Relaxed structures from a DFT study of W on Hf's site near the interface of amorphous HfO2 on monolayer WSe2

They can include metastable forms and reference structures, such as a clean host or a free molecule. Learned potentials proposed many of the starting structures, and made any amorphous part.

A periodic cell (H8Hf49O104Se32W17, charge +2), relaxed in r2SCAN+rVV10:
210
Lattice="13.1978 0 0 0 11.4296 0 0 0 20.1295" pbc="T T T"
Se 8.674 0.669 1.544
Se 6.989 3.52 1.532
Se 10.335 3.517 1.548
Se 8.659 6.408 1.521
Se 2.028 0.657 1.619
Se 5.33 0.692 1.598
Se 11.966 0.671 1.585
Se 0.396 3.522 1.582
Se 3.66 3.492 1.601
Se 2.033 6.395 1.607
Se 5.301 6.388 1.553
Se 11.978 6.374 1.582
Se 0.4 9.246 1.591
Se 3.658 9.29 1.608
Se 7.02 9.276 1.552
Se 10.329 9.258 1.564
W 5.35 2.6 3.245
W 8.665 2.58 3.195
W 3.674 5.419 3.234
W 7.003 5.441 3.174
W 10.304 5.43 3.202
W 5.343 8.322 3.197
W 8.663 8.308 3.204
W 11.951 8.282 3.245
W 7.022 11.173 3.225
W 10.307 11.155 3.24
W 2.019 2.561 3.273
W 11.946 2.574 3.251
W 0.385 5.42 3.259
W 2.044 8.305 3.269
W 0.389 11.138 3.281
W 3.692 11.163 3.286
Se 7.041 3.557 4.848
Se 5.354 6.402 4.821
Se 8.644 6.388 4.843
Se 5.391 0.706 4.931
Se 8.662 0.696 4.893
Se 11.932 0.677 4.928
Se 0.371 3.532 4.936
Se 3.671 3.526 4.903
Se 10.281 3.544 4.883
Se 2.027 6.384 4.9
Se 11.923 6.376 4.913
Se 0.385 9.229 4.939
Se 3.721 9.238 4.921
Se 10.294 9.242 4.904
Se 7.006 9.251 4.87
Se 2.036 0.663 4.955
H 2.938 5.778 6.92
H 5.863 6.565 6.996
O 5.379 3.406 7.236
H 8.415 7.091 7.267
H 0.356 0.403 7.473
O 3.467 6.009 7.7
O 0.106 10.921 7.697
O 0.966 2.152 7.784
O 11.04 2.552 7.818
O 6.117 6.23 7.875
Hf 5.915 1.722 8.033
O 8.303 7.735 7.983
O 2.887 9.352 8.058
O 4.076 0.891 8.293
O 7.894 1.294 8.481
O 0.968 7.776 8.507
Hf 12.724 3.254 8.625
O 13.094 5.125 8.567
Hf 4.93 4.68 8.697
O 9.319 10.642 8.831
O 11.869 8.764 8.924
O 10.65 6.483 9.018
Hf 2.922 7.529 9.011
O 6.124 11.061 9.009
Hf 2.413 1.871 9.067
Hf 0.597 9.75 9.126
Hf 9.859 1.977 9.215
O 3.179 3.742 9.244
Hf 9.915 8.415 9.218
O 5.002 8.486 9.303
Hf 4.034 10.394 9.262
Hf 12.664 6.828 9.538
Hf 6.763 7.413 9.455
O 8.782 3.711 9.617
O 5.77 2.876 9.657
O 2.09 11.356 9.664
W 7.826 11.073 9.753
O 7.892 9.107 9.912
O 11.1 0.746 10.153
O 6.415 5.389 10.18
O 4.006 6.051 10.184
O 0.849 2.908 10.268
O 11.355 3.42 10.382
O 2.329 9.061 10.486
Hf 9.954 5.21 10.551
O 1.574 6.363 10.577
O 8.757 6.996 10.686
O 8.527 0.973 10.873
Hf 7.193 3.522 10.955
Hf 2.295 4.53 10.954
O 13.186 10.763 10.986
O 3.13 1.755 11.121
O 10.322 9.128 11.133
O 13.054 8.148 11.177
O 4.294 10.712 11.341
O 11.582 6.066 11.383
O 6.33 7.777 11.598
O 7.158 10.482 11.594
Hf 11.299 10.992 11.668
Hf 1.862 11.283 11.761
Hf 12.742 2.815 11.948
Hf 5.123 6.075 11.912
O 6.457 1.908 12.126
O 8.812 4.414 12.056
Hf 1.708 7.903 12.055
Hf 8.415 8.639 12.071
Hf 4.522 1.297 12.432
O 0.877 4.371 12.396
O 3.674 4.677 12.375
O 3.769 7.809 12.448
O 6.275 4.477 12.533
Hf 5.245 9.336 12.595
O 0.88 1.396 12.727
Hf 11.714 7.626 12.708
O 11.413 1.328 12.767
O 1.457 9.695 13.047
O 9.423 10.669 12.991
Hf 7.74 0.478 13.098
O 3.085 0.229 13.406
O 9.768 7.949 13.438
O 11.9 3.787 13.489
O 11.89 9.616 13.502
O 5.701 11.302 13.548
O 0.48 7.272 13.6
O 8.636 2.242 13.654
O 7.121 8.919 13.686
Hf 7.861 4.208 13.905
O 3.84 2.524 13.959
O 7.963 6.207 14.113
O 5.153 6.316 14.063
O 11.55 6.237 14.231
Hf 10.587 2.452 14.281
Hf 0.212 5.172 14.293
Hf 2.017 1.617 14.51
Hf 4.266 4.413 14.487
O 2.566 5.632 14.594
O 4.735 9.038 14.599
Hf 0.445 9.599 14.829
O 0.844 3.241 14.906
Hf 10.228 10.085 14.886
O 6.246 3.886 15.053
O 9.612 4.243 15.088
Hf 6.629 7.53 15.113
O 7.751 11.326 15.089
Hf 9.775 6.467 15.169
O 10.221 0.717 15.32
Hf 3.414 7.335 15.272
O 1.338 11.317 15.409
Hf 5.651 10.748 15.531
O 1.889 8.578 15.772
O 10.227 8.328 15.925
O 12.046 10.4 15.864
O 11.557 2.612 16.118
O 13.175 5.232 16.292
O 7.975 6.871 16.442
O 5.14 7.113 16.385
O 2.386 2.093 16.513
O 4.237 4.045 16.547
O 6.105 1.126 16.605
O 6.652 9.334 16.558
O 8.163 2.837 16.834
O 4.045 11.07 16.793
Hf 8.356 0.76 16.916
Hf 0.271 3.234 16.955
Hf 11.459 0.551 17.136
Hf 6.235 3.408 17.057
O 10.21 5.778 17.076
O 2.888 6.63 17.075
O 9.714 10.552 17.056
O 12.714 7.961 17.155
Hf 10.114 3.69 17.299
Hf 2.002 0.146 17.427
O 0.143 1.177 17.582
Hf 1.579 7.996 17.882
Hf 10.828 8.794 17.853
O 9.999 1.636 17.987
O 6.473 5.152 18.006
Hf 3.252 3.125 18.132
Hf 12.336 6.072 18.117
O 11.897 4.025 18.24
Hf 4.719 6.492 18.224
Hf 8.192 6.431 18.34
O 1.4 9.957 18.321
Hf 5.123 0.505 18.406
O 1.443 3.732 18.438
O 7.36 0.014 18.495
Hf 7.046 9.406 18.547
O 5.275 2.585 18.635
O 8.833 8.394 18.578
O 11.789 10.475 18.641
O 3.164 1.121 18.803
O 8.998 4.545 18.925
O 6.444 7.475 18.897
O 3.57 8.076 18.926
H 12.737 10.357 18.86
O 0.81 6.587 19.009
O 3.634 4.995 19.148
O 11.051 7.248 19.056
H 4.043 8.908 19.18
O 5.253 10.105 19.156
H 2.716 5.305 19.293
H 8.489 3.977 19.52

A periodic cell (H8Hf49O104Se32W17, net moment 2 μB), relaxed in r2SCAN+rVV10:
210
Lattice="13.1978 0 0 0 11.4296 0 0 0 20.1295" pbc="T T T"
Se 6.995 3.519 1.538
Se 8.667 6.409 1.533
Se 2.034 0.66 1.627
Se 5.335 0.691 1.604
Se 8.68 0.67 1.553
Se 11.973 0.673 1.596
Se 0.405 3.521 1.588
Se 3.669 3.494 1.609
Se 10.342 3.518 1.555
Se 2.036 6.395 1.601
Se 5.306 6.387 1.558
Se 11.976 6.382 1.575
Se 0.405 9.247 1.597
Se 3.665 9.287 1.613
Se 7.025 9.273 1.562
Se 10.332 9.258 1.572
W 8.671 2.583 3.204
W 3.676 5.42 3.24
W 7.008 5.439 3.181
W 10.313 5.431 3.21
W 5.347 8.319 3.206
W 8.668 8.308 3.216
W 7.026 11.171 3.232
W 10.314 11.156 3.248
W 2.031 2.563 3.284
W 5.357 2.599 3.252
W 11.954 2.576 3.26
W 0.39 5.426 3.257
W 2.049 8.3 3.272
W 11.956 8.282 3.251
W 0.397 11.139 3.29
W 3.698 11.16 3.292
Se 5.356 6.396 4.83
Se 5.393 0.703 4.932
Se 8.665 0.697 4.901
Se 11.94 0.678 4.94
Se 0.382 3.538 4.94
Se 3.687 3.529 4.921
Se 10.289 3.544 4.894
Se 7.045 3.559 4.858
Se 2.033 6.381 4.909
Se 8.649 6.385 4.851
Se 11.931 6.377 4.918
Se 0.393 9.227 4.945
Se 3.723 9.236 4.931
Se 10.301 9.244 4.912
Se 7.009 9.251 4.88
Se 2.044 0.663 4.965
H 5.819 6.683 7.053
H 2.832 5.687 7.169
O 5.473 3.404 7.275
H 8.479 7.086 7.306
H 0.374 0.365 7.536
O 3.542 6.082 7.694
O 0.134 10.867 7.705
O 0.951 2.087 7.768
O 10.988 2.466 7.843
O 6.141 6.315 7.891
O 8.386 7.776 7.978
Hf 5.945 1.706 8.139
O 2.818 9.372 8.183
O 4.04 0.932 8.293
O 7.971 1.269 8.469
O 13.077 5.041 8.496
O 1.032 7.671 8.538
Hf 12.691 3.157 8.628
Hf 5.005 4.707 8.719
O 11.937 8.663 8.904
O 10.665 6.425 9.006
O 6.051 11.097 8.995
Hf 2.398 1.886 9.086
O 3.181 3.785 9.124
Hf 2.977 7.506 9.117
Hf 0.655 9.66 9.11
Hf 10.005 8.306 9.289
O 4.994 8.508 9.343
Hf 4.064 10.448 9.3
Hf 9.956 1.982 9.396
Hf 6.838 7.491 9.477
O 8.765 3.709 9.591
Hf 12.718 6.705 9.551
O 5.798 2.908 9.722
O 8.096 9.265 9.84
O 9.89 11.217 9.768
O 2.093 11.391 9.79
W 7.814 11.255 9.856
O 0.854 2.924 10.234
O 6.496 5.474 10.174
O 4.069 6.013 10.212
O 11.791 1.332 10.292
O 11.284 3.634 10.334
Hf 9.903 5.192 10.555
O 1.639 6.248 10.591
O 2.262 9.033 10.61
O 8.766 7.066 10.67
O 13.068 10.567 10.935
Hf 7.301 3.32 11.02
Hf 2.37 4.372 10.988
O 8.409 1.409 11.068
O 3.182 2.092 11.114
O 13.115 8.014 11.192
O 10.489 8.975 11.213
O 11.538 6.075 11.381
O 4.258 10.753 11.359
Hf 11.173 11.093 11.38
O 6.381 7.834 11.573
O 7.07 10.476 11.677
Hf 12.649 2.649 11.818
Hf 1.711 11.004 11.831
Hf 5.229 6.059 11.889
Hf 8.449 8.79 12.046
O 8.843 4.367 12.091
Hf 1.714 7.74 12.13
O 6.299 1.9 12.279
Hf 4.393 1.284 12.424
O 0.881 4.249 12.377
O 3.755 4.673 12.39
O 3.813 7.791 12.445
O 6.328 4.433 12.515
Hf 5.27 9.357 12.589
O 0.769 1.248 12.66
Hf 11.682 7.651 12.657
O 11.269 1.24 12.756
O 9.384 10.667 12.894
Hf 7.643 0.505 13.098
O 1.369 9.5 13.161
O 2.955 0.165 13.366
O 11.792 3.71 13.352
O 9.728 8.047 13.499
O 0.438 7.099 13.606
O 5.607 11.288 13.602
O 7.14 8.935 13.695
O 11.902 9.527 13.663
O 8.568 2.251 13.752
Hf 7.851 4.22 13.923
O 3.702 2.471 13.987
Hf 0.045 5.05 14.137
O 7.976 6.217 14.093
O 5.224 6.301 14.056
O 11.441 6.191 14.15
Hf 10.534 2.402 14.255
Hf 4.277 4.358 14.43
Hf 1.883 1.53 14.47
O 2.669 5.592 14.598
O 4.788 8.995 14.616
O 0.702 3.133 14.841
Hf 10.222 10.036 14.794
O 6.241 3.873 15.068
O 9.606 4.254 15.132
Hf 6.636 7.532 15.074
Hf 0.334 9.403 15.053
O 7.705 11.345 15.093
Hf 9.749 6.492 15.15
O 10.21 0.662 15.309
Hf 3.49 7.287 15.261
O 1.222 11.239 15.445
Hf 5.631 10.73 15.543
O 2.05 8.59 15.782
O 10.176 8.342 15.937
O 11.933 10.319 16.023
O 11.512 2.597 16.104
O 13.153 5.19 16.161
O 7.952 6.852 16.433
O 5.192 7.101 16.403
O 2.295 2.078 16.481
O 4.227 3.982 16.53
O 6.073 1.133 16.622
O 6.678 9.343 16.578
O 12.883 8.02 16.839
O 4.016 11.066 16.8
Hf 8.314 0.774 16.916
O 8.137 2.856 16.857
Hf 0.249 3.219 16.902
Hf 11.405 0.579 17.142
Hf 6.203 3.391 17.064
O 10.202 5.832 17.091
O 2.951 6.585 17.086
O 9.614 10.591 17.148
Hf 10.098 3.722 17.261
Hf 1.953 0.144 17.409
O 0.092 1.188 17.603
Hf 1.683 8.008 17.84
Hf 10.817 8.902 17.794
Hf 12.375 6.121 17.911
O 9.968 1.681 17.994
O 6.458 5.135 18.036
Hf 3.221 3.114 18.089
O 11.904 4.096 18.173
Hf 4.745 6.478 18.228
Hf 8.178 6.429 18.313
O 1.393 9.953 18.324
Hf 5.093 0.497 18.406
O 1.428 3.772 18.373
O 7.32 0.052 18.521
Hf 7.096 9.429 18.532
O 8.878 8.368 18.596
O 5.241 2.572 18.653
O 11.738 10.547 18.707
O 3.126 1.123 18.787
O 9.007 4.567 18.925
O 0.804 6.615 18.888
O 11.272 7.404 18.942
O 6.469 7.496 18.899
O 3.611 8.086 18.931
H 12.68 10.429 18.935
O 3.639 4.969 19.145
H 2.717 5.286 19.239
H 4.115 8.917 19.152
O 5.275 10.088 19.154
H 8.477 3.981 19.481

A periodic cell (H8Hf49O104Se32W17, charge -1, net moment 1 μB), relaxed in r2SCAN+rVV10:
210
Lattice="13.1978 0 0 0 11.4296 0 0 0 20.1295" pbc="T T T"
Se 6.971 3.485 1.538
Se 8.643 6.376 1.536
Se 2.005 0.632 1.627
Se 8.655 0.639 1.555
Se 11.947 0.643 1.601
Se 5.31 0.659 1.596
Se 0.381 3.487 1.597
Se 3.643 3.461 1.612
Se 10.317 3.485 1.561
Se 11.951 6.349 1.58
Se 2.011 6.359 1.602
Se 5.281 6.351 1.558
Se 0.378 9.215 1.6
Se 7.002 9.239 1.561
Se 10.307 9.226 1.576
Se 3.637 9.25 1.609
W 8.643 2.551 3.208
W 3.65 5.385 3.242
W 6.983 5.403 3.182
W 10.287 5.399 3.215
W 5.321 8.285 3.202
W 8.642 8.275 3.219
W 6.997 11.138 3.228
W 2.01 2.532 3.292
W 11.928 2.543 3.267
W 5.333 2.563 3.252
W 0.366 5.395 3.262
W 11.93 8.25 3.254
W 2.023 8.264 3.272
W 0.371 11.108 3.293
W 3.672 11.126 3.283
W 10.287 11.125 3.252
Se 5.329 6.361 4.824
Se 11.914 0.644 4.946
Se 5.36 0.663 4.923
Se 8.634 0.663 4.903
Se 0.358 3.506 4.946
Se 3.674 3.495 4.933
Se 7.013 3.525 4.865
Se 10.26 3.511 4.901
Se 2.01 6.349 4.915
Se 11.906 6.346 4.923
Se 8.621 6.352 4.855
Se 0.369 9.194 4.947
Se 3.698 9.204 4.928
Se 6.98 9.219 4.879
Se 10.274 9.212 4.915
Se 2.024 0.627 4.966
H 5.764 6.752 7.026
H 2.738 5.64 7.308
H 8.482 7.101 7.308
O 5.585 3.372 7.361
H 0.371 0.38 7.554
O 3.495 6.103 7.694
O 0.13 10.876 7.699
O 0.956 2.086 7.775
O 11.016 2.49 7.822
O 6.104 6.38 7.851
O 8.385 7.8 7.969
O 2.806 9.384 8.207
O 4.078 0.945 8.396
O 8.082 1.262 8.415
Hf 6.009 1.686 8.371
O 13.078 5.069 8.476
O 1.009 7.693 8.545
Hf 12.699 3.182 8.628
Hf 5.02 4.732 8.693
O 6.113 10.949 8.775
O 11.914 8.676 8.918
O 10.644 6.436 9.002
Hf 2.401 1.896 9.102
O 3.162 3.798 9.077
Hf 2.949 7.504 9.148
Hf 0.638 9.672 9.115
Hf 9.972 8.321 9.31
Hf 4.108 10.441 9.275
Hf 9.954 1.963 9.351
O 4.936 8.47 9.381
Hf 6.815 7.546 9.46
O 8.753 3.679 9.589
Hf 12.691 6.716 9.556
O 5.726 3.083 9.84
O 9.857 11.239 9.754
O 2.081 11.397 9.809
O 8.051 9.261 9.874
W 7.75 11.333 9.852
O 6.472 5.617 10.138
O 0.862 2.945 10.235
O 4.004 5.954 10.245
O 11.796 1.348 10.276
O 11.305 3.666 10.323
Hf 9.877 5.185 10.544
O 1.611 6.265 10.59
O 2.226 9.044 10.636
O 8.778 7.076 10.693
O 13.027 10.572 10.938
Hf 7.331 3.179 11.039
Hf 2.409 4.388 10.971
O 8.504 1.397 11.142
O 3.19 2.14 11.123
O 13.092 8.016 11.208
O 10.477 8.999 11.229
O 4.324 10.757 11.324
O 11.506 6.085 11.381
Hf 11.128 11.127 11.361
O 6.369 7.864 11.593
O 7.088 10.508 11.7
Hf 12.647 2.672 11.802
Hf 1.662 10.997 11.822
Hf 5.25 6.051 11.862
Hf 8.435 8.807 12.04
O 8.864 4.321 12.088
Hf 1.699 7.737 12.141
Hf 4.405 1.268 12.394
O 6.318 1.895 12.382
O 0.894 4.274 12.37
O 3.774 4.663 12.403
O 6.358 4.436 12.475
O 3.795 7.796 12.463
Hf 5.264 9.357 12.599
O 0.763 1.26 12.657
O 11.273 1.255 12.749
Hf 11.664 7.651 12.66
O 9.398 10.668 12.918
Hf 7.658 0.49 13.14
O 1.351 9.5 13.172
O 2.954 0.158 13.318
O 11.803 3.714 13.359
O 9.723 8.055 13.518
O 0.435 7.105 13.629
O 5.596 11.272 13.626
O 7.14 8.946 13.712
O 11.907 9.508 13.693
O 8.578 2.24 13.803
Hf 7.853 4.213 13.896
O 3.715 2.448 13.985
O 5.237 6.292 14.046
Hf 0.056 5.047 14.13
O 7.985 6.209 14.085
O 11.443 6.186 14.154
Hf 10.546 2.396 14.256
Hf 1.894 1.523 14.449
Hf 4.286 4.344 14.411
O 2.676 5.575 14.6
O 4.79 8.978 14.632
O 0.718 3.127 14.839
Hf 10.232 10.013 14.798
O 6.248 3.863 15.059
O 9.61 4.254 15.142
Hf 6.64 7.516 15.061
Hf 0.34 9.383 15.058
O 7.715 11.325 15.127
Hf 9.752 6.483 15.15
O 10.236 0.644 15.311
Hf 3.5 7.271 15.251
O 1.234 11.231 15.435
Hf 5.639 10.709 15.554
O 2.063 8.577 15.784
O 10.18 8.327 15.956
O 11.521 2.589 16.108
O 11.942 10.293 16.052
O 13.16 5.179 16.162
O 7.951 6.835 16.428
O 5.2 7.076 16.397
O 2.302 2.065 16.476
O 4.233 3.971 16.53
O 6.077 1.122 16.632
O 6.682 9.32 16.593
O 12.898 7.998 16.841
O 4.022 11.052 16.805
Hf 8.322 0.764 16.937
O 8.142 2.845 16.877
Hf 0.257 3.211 16.894
Hf 11.414 0.569 17.143
Hf 6.204 3.373 17.052
O 10.2 5.828 17.105
O 2.957 6.568 17.083
O 9.622 10.587 17.174
Hf 10.103 3.716 17.258
Hf 1.958 0.133 17.398
O 0.101 1.177 17.601
Hf 1.693 7.991 17.835
Hf 10.824 8.898 17.802
Hf 12.382 6.112 17.91
O 9.98 1.675 18.001
O 6.465 5.115 18.035
Hf 3.226 3.1 18.081
O 11.91 4.089 18.173
Hf 4.75 6.455 18.219
Hf 8.183 6.412 18.305
O 1.403 9.939 18.317
Hf 5.094 0.485 18.411
O 1.433 3.757 18.372
O 7.32 0.037 18.534
Hf 7.096 9.409 18.539
O 8.882 8.35 18.603
O 5.242 2.561 18.653
O 11.748 10.542 18.723
O 3.127 1.11 18.785
O 9.013 4.555 18.93
O 0.814 6.599 18.89
O 11.29 7.402 18.95
O 6.47 7.476 18.9
O 3.621 8.066 18.928
H 12.692 10.422 18.937
O 3.641 4.953 19.146
H 4.125 8.897 19.149
H 2.719 5.27 19.235
O 5.275 10.074 19.16
H 8.469 3.964 19.468

A periodic cell (H8Hf49O104Se32W17, charge -2), relaxed in r2SCAN+rVV10:
210
Lattice="13.1978 0 0 0 11.4296 0 0 0 20.1295" pbc="T T T"
Se 5.334 0.694 1.382
Se 5.302 6.398 1.532
Se 8.663 6.39 1.493
Se 8.649 0.63 1.583
Se 11.977 0.663 1.574
Se 0.414 3.492 1.587
Se 3.694 3.464 1.63
Se 6.969 3.498 1.552
Se 10.335 3.49 1.552
Se 11.978 6.345 1.578
Se 2.038 6.365 1.594
Se 0.399 9.218 1.584
Se 10.347 9.236 1.552
Se 3.649 9.32 1.638
Se 7.038 9.304 1.568
Se 2.062 0.618 1.658
W 5.357 2.398 3.248
W 8.669 2.565 3.199
W 3.7 5.439 3.23
W 10.293 5.41 3.2
W 7 5.474 3.162
W 5.345 8.313 3.187
W 8.711 8.267 3.194
W 11.955 8.257 3.241
W 10.352 11.112 3.236
W 6.842 11.262 3.23
W 2.029 2.542 3.284
W 11.955 2.553 3.256
W 0.399 5.393 3.256
W 2.013 8.266 3.263
W 0.36 11.096 3.282
W 3.878 11.248 3.28
Se 7.013 3.54 4.82
Se 5.364 6.413 4.823
Se 7.021 9.271 4.834
Se 2.078 0.615 4.927
Se 8.643 0.654 4.865
Se 11.938 0.663 4.946
Se 0.386 3.508 4.942
Se 3.717 3.503 4.89
Se 10.278 3.521 4.885
Se 11.925 6.347 4.905
Se 2.042 6.356 4.907
Se 8.641 6.372 4.855
Se 0.385 9.196 4.94
Se 10.305 9.216 4.904
Se 3.721 9.261 4.896
Se 5.43 0.718 5.157
H 2.96 5.893 6.968
H 5.89 6.659 7.004
O 5.49 3.421 7.315
H 8.455 7.187 7.26
H 0.371 0.357 7.507
O 3.521 6.119 7.729
O 0.117 10.878 7.741
O 0.955 2.075 7.79
O 10.978 2.448 7.875
O 6.158 6.327 7.878
O 8.374 7.819 7.991
Hf 5.956 1.708 8.167
O 2.794 9.38 8.231
O 4.088 0.923 8.419
O 7.969 1.25 8.483
O 13.042 5.034 8.539
Hf 12.685 3.142 8.624
O 1.001 7.68 8.557
Hf 4.998 4.728 8.707
O 6.175 10.96 8.771
O 11.909 8.679 8.933
O 10.641 6.434 9.021
Hf 2.394 1.883 9.111
O 3.162 3.779 9.123
Hf 2.939 7.492 9.141
Hf 0.636 9.666 9.127
Hf 9.977 8.313 9.305
Hf 4.101 10.425 9.283
Hf 9.942 1.974 9.433
O 4.965 8.485 9.373
Hf 6.82 7.505 9.47
O 8.748 3.694 9.592
Hf 12.691 6.707 9.568
O 5.768 3.014 9.753
O 9.782 11.213 9.84
W 7.742 11.267 9.825
O 2.095 11.381 9.823
O 8.058 9.245 9.918
O 0.842 2.907 10.243
O 6.461 5.565 10.177
O 4.008 5.987 10.241
O 11.775 1.298 10.3
O 11.264 3.609 10.358
Hf 9.879 5.18 10.555
O 1.601 6.249 10.605
O 8.758 7.056 10.694
O 2.226 9.032 10.653
Hf 7.294 3.234 11.025
Hf 2.378 4.374 10.983
O 13.034 10.556 10.957
O 8.453 1.423 11.102
O 3.179 2.118 11.137
O 13.088 8.005 11.22
O 10.471 8.97 11.238
O 4.33 10.738 11.329
O 11.512 6.062 11.391
Hf 11.138 11.093 11.411
O 6.359 7.848 11.604
O 7.113 10.539 11.633
Hf 12.643 2.64 11.82
Hf 1.668 10.975 11.838
Hf 5.225 6.051 11.886
O 8.828 4.356 12.087
Hf 8.429 8.754 12.063
Hf 1.693 7.723 12.153
O 6.299 1.892 12.341
Hf 4.396 1.256 12.404
O 0.872 4.241 12.374
O 3.746 4.669 12.401
O 6.319 4.423 12.496
O 3.791 7.794 12.478
Hf 5.248 9.338 12.62
O 0.76 1.235 12.665
Hf 11.661 7.636 12.675
O 11.271 1.229 12.774
O 9.377 10.653 12.914
Hf 7.648 0.503 13.13
O 1.344 9.48 13.182
O 2.955 0.138 13.335
O 11.783 3.701 13.352
O 9.713 8.026 13.516
O 0.419 7.081 13.626
O 5.607 11.26 13.619
O 7.131 8.951 13.7
O 11.888 9.508 13.685
O 8.566 2.247 13.765
Hf 7.838 4.22 13.908
O 3.709 2.442 13.983
Hf 0.036 5.033 14.136
O 7.962 6.215 14.1
O 5.227 6.292 14.064
O 11.427 6.17 14.159
Hf 10.528 2.401 14.267
Hf 4.278 4.336 14.423
Hf 1.888 1.512 14.464
O 2.665 5.572 14.599
O 4.787 8.979 14.642
O 0.696 3.108 14.829
Hf 10.212 10.026 14.821
O 6.239 3.85 15.057
O 9.591 4.246 15.131
Hf 6.636 7.537 15.102
Hf 0.326 9.378 15.076
O 7.709 11.346 15.114
Hf 9.737 6.474 15.166
O 10.226 0.651 15.302
Hf 3.495 7.261 15.268
O 1.225 11.224 15.437
Hf 5.63 10.721 15.579
O 2.058 8.569 15.777
O 10.18 8.322 15.95
O 11.932 10.305 16.038
O 11.503 2.593 16.106
O 13.15 5.169 16.154
O 7.952 6.832 16.447
O 5.196 7.081 16.416
O 2.287 2.07 16.47
O 4.224 3.967 16.518
O 6.69 9.33 16.591
O 6.077 1.113 16.655
O 12.892 8 16.822
O 4.004 11.064 16.799
Hf 8.305 0.76 16.948
O 8.134 2.838 16.856
Hf 0.251 3.197 16.896
Hf 11.406 0.569 17.143
Hf 6.201 3.384 17.063
O 10.204 5.809 17.093
O 2.954 6.562 17.086
O 9.614 10.58 17.127
Hf 10.09 3.709 17.275
Hf 1.972 0.13 17.402
O 0.089 1.176 17.591
Hf 1.688 7.989 17.84
Hf 10.806 8.889 17.81
Hf 12.379 6.098 17.91
O 9.965 1.664 17.997
O 6.456 5.125 18.028
Hf 3.219 3.111 18.091
O 11.903 4.076 18.17
Hf 4.742 6.465 18.249
Hf 8.173 6.414 18.344
O 1.395 9.936 18.294
O 1.423 3.775 18.352
O 7.323 0.033 18.549
Hf 5.097 0.499 18.469
O 5.23 2.588 18.637
O 8.879 8.355 18.584
Hf 7.084 9.414 18.583
O 11.713 10.546 18.712
O 3.119 1.125 18.777
O 9 4.544 18.922
O 0.803 6.599 18.877
O 11.275 7.384 18.928
O 6.469 7.476 18.898
O 3.595 8.063 18.93
H 12.635 10.445 19.006
O 3.645 4.95 19.142
O 5.244 10.043 19.087
H 4.091 8.895 19.17
H 2.735 5.269 19.307
H 8.517 3.983 19.547
